Calculated properties

formula & system & functional & remark & lowest unoccupied eigenvalue of the reacted slab, referenced to the vacuum level, with no gas-phase products present [eV] \\
\hline
β-Si₃N₄(0001) (OH: 6.0 nm⁻², NH: 6.0 nm⁻²) & etch step (*N)Si(OH)3 + H2O(g) → *NH + Si(OH)4(g) (H2O breaking the last Si-N back bond; once the site has reacted with 2 H2O), in-plane cell area of 1.50 nm² & r2SCAN+rVV10 & one edge is a state of the slab's back; the reference surface relaxed to a lower form; the surface is metastable, as it has a lower form & -1.79 \\